First-principles data

Within HSE06, an O vacancy with added 2 Cl near the interface of amorphous HfO2 on amorphous In2O3 (0.6 Å into the amorphous In2O3 from interface 1) (remark: one site in one model; a metastable level; the glass itself may hold the carrier; includes a wider rearrangement of the stack; this method missed its lab check) is found to have a (+2/+1) charge transition level above the a-In2O3 VBM of 1.35 eV.